Simulation summary

RuSi [Pm-3m, No. 221], sheared along [-1-11] on (123), cell otherwise free to relax by DFT-r2SCAN (remark: past the first instability in r2SCAN) → volume strain εV under 17.5% applied shear strain 1.9 %, volume strain εV under 21% applied shear strain 2.4 %, volume strain εV under 24.5% applied shear strain 2.9 %
solid Zn(C5HF6O2)2, molecular crystal, sp. gr. C2/c, Z_prim = 4, one ordered configuration of the disordered crystal by r2SCAN-D4//rev-vdW-DF2 (remark: the same calculation in rev-vdW-DF2 missed its lab check on differences between like compounds; melting and decomposition are ignored; this method overstates metal-organics' vapor pressures, on average over tenfold) → log10(p_vap/Pa) at 25 °C -0.9, log10(p_vap/Pa) at 75 °C 1.8
zinc-blende SiGe [F-43m], Ag on Si's site, an ordered alloy, charge +1, spin 1, about Cs symmetry, nucleus: Ge with 3 Si at 2.38 to 2.39 Å and 1 Ag at 2.52 Å, with the most spin by DFT-HSE06 (remark: the isotropic part lacks core polarization) → isotropic ⁷³Ge hyperfine constant -21.7 MHz, uniaxial part (A∥ − A_iso)/2 of the Ge-73 hyperfine tensor -7.97 MHz
cubic Sc2O3, Na on Sc's site, on the 8a site with 6 O neighbours at a mean 2.12 Å by DD-RSH-CAM (remark: a further charge may be stable) → lowest thermodynamically stable charge state -2 e
an extra Ag atom in silicon-rich hydrogenated amorphous silicon nitride (SiN:H) with 13% H, charge 0, mean over cells by DD-PBE0 on r2SCAN geometries (remark: not checked against measurements; the glass is a bond-switching model; the guest binds to a flaw of the glass in some cells; a lower path may be missing) → ΔE‡ for 10 Å migration from the lowest-energy site 1.66 eV
gas-phase oxidative addition of CH3OH to IrCl(CO)2 to form IrH(CH3O)Cl(CO)2 by ωB97X-D3(BJ) → activation entropy at 298 K and 1 bar relative to the separated reactants on the singlet surface -172.7 J/(mol K), change in zero-point energy on going from the free reactants to the singlet transition state -5.0 kJ mol⁻¹
α-cristobalite SiO2(101) surface with a single-silanol density of 4.9 nm⁻², reaction O-SiMe2Cl* + O3 → O-SiMeCl(OOOMe)* (oxidant's insertion; following O-H* + SiMe2Cl2 → O-SiMe2Cl* + HCl; the grafted Si is bonded to one O of the surface), cell cross-section 1.63 nm² parallel to the surface by HSE06-D3(BJ)//r2SCAN+rVV10 (remark: not checked against measurements; one determinant describes ozone poorly) → activation energy from the adsorbed state 1.18 eV, transition state energy with respect to the isolated reactants 1.12 eV, reverse reaction barrier 3.86 eV, overall reaction barrier, maximum energy rise from any state to a subsequent state 1.18 eV
amorphous In-Ga-O with In:Ga = 1:5, H atom (of a hydroxyl; nearest O at 0.964 and 2.39 Å; its O has Ga at 1.97 Å (which has 5 O), Ga at 2.10 Å (5 O), Ga at 2.23 Å (5 O)) at interstitial H (charge -1; as a hydroxyl; nearest metals Ga at 2.6 Å, Ga at 2.6 Å, Ga at 2.7 Å, Ga at 2.8 Å and Ga at 3.0 Å) by HSE06 on r2SCAN geometries (remark: such values missed their lab check, which had only other elements; a learned potential made the glass; metals trap two of the electrons, and in HSE06 such forms are almost never as stable as charge +1; includes a lasting rearrangement of the glass) → ²H quadrupole coupling C_Q (eQV_zz/h) 0.303 MHz, EFG asymmetry parameter η 0.03
reaction HCl* → Cl* + H* on Ni-terminated δ-Ni2Si(100) (axes b < a < c) precovered with 3.8 SiCl per nm², 1.05 nm² of surface per periodic cell by r2SCAN+rVV10//rev-vdW-DF2 (remark: the same calculation in rev-vdW-DF2 missed its lab check on clean surfaces' barriers; any barrier to entering the layer is left out) → TS energy vs. gas-phase reactant -0.72 eV
F2 on a fluorinated rutile SnO2(110) slab with 4.7 terminal and 4.7 bridging F per square nanometre, molecularly adsorbed at 0.78 per nm² by r2SCAN+rVV10 → sum of the net atomic Bader charges over the adsorbate -0.01 e, vacuum level shift ΔE_vac due to adsorption -0.04 eV
gaseous Ir(allyl), name: (allyl)iridium by binary-encounter-Bethe (BEB) theory on G0W0 levels//ωB97X-D3(BJ) (remark: not checked against measurements) → maximum total EI cross section 18.2 Å², position of the maximum in the electron ionisation cross-section 65 eV
oxygen vacancy near the HfSiO4/Si(001) interface, 2.9 Å from the lower Si(001) interface (interface 2) into the amorphous HfSiO4, bonded to 3 Hf atoms by HISS (remark: one site in one model; includes a wider rearrangement of the stack; not converged with the cell's size; a lower structure may be missing; the same calculation in HSE06 missed its lab check) → Fermi energy relative to the Si VBM at which charge states +2 and 0 are equally stable 0.63 eV
α-AlF3(01-12) (CN = 5 site), ligand transfer F* + HI → I* + HF, which hands I to a top Al atom (originally bonded to 5 F), simulation cell with a 1.92 nm² cross-section parallel to the surface by ωB97M-V//r2SCAN+rVV10 (remark: not checked against measurements) → E(most strongly bound state found) − E(separated reactants) -1.07 eV, energy change from the most tightly bound state found to the separated products 1.55 eV
InAs (F-43m) with Sn on 6.25% of the As sites (1.1×10²¹ cm⁻³), periodic array of neutral dopants, at the undoped r2SCAN+rVV10 lattice, no spin-orbit coupling by HSE06 on r2SCAN geometries (remark: not checked against measurements) → depth of the Fermi level below the VBM 0.236 eV, εc − εF 0.491 eV
Cl diffusion along the Σ13 (320)[001] symmetric tilt grain boundary in fcc Cu by DFT-r2SCAN (remark: this method missed its lab check) → migration energy of the Cl–vacancy pair on Cu sites along [001] 1.13 eV, migration energy of the Cl–vacancy pair on Cu sites along [2-30] 1.52 eV
AlN [P63mc, No. 186], decohesion at a (10-10) layer of bismuth atoms substituting for nitrogen, WZ phase, Bi coverage of the plane 1.62 nm⁻² = 1 per 4 primitive surface cells, cell charge q = 0, interlayer distance at the cut 1.79 Å, both surfaces Al–N terminated by PBEsol on rescaled r2SCAN geometries (remark: not checked against measurements) → change in rigid work of separation per Bi atom relative to the pure crystal -3.82 eV, ideal cleavage strength (rigid separation, estimated at the opening where the r2SCAN stress peaks) 36.5 GPa, relative change in cohesive strength vs. the pure crystal (estimated at the r2SCAN peak-stress separation) -13.3 %